Within one-shot HSE06 on r2SCAN+rVV10 orbitals and geometries, an unsupported (101) nanosheet comprising 6 cationic layers of t-HfO₂ (P42/nmc) (Lu in the cation layer nearest the surface, 2 Lu-for-Hf substitution and 1 missing O per 45 Å² cell, nothing adsorbed, axes of the 3.6 × 3.6 × 5.2 Å cell) (remark: not checked against measurements; the doped film is only metastable) is found to have a solution energy (taking up bixbyite Lu2O3 and giving off monoclinic HfO2) of -0.583 eV per Lu.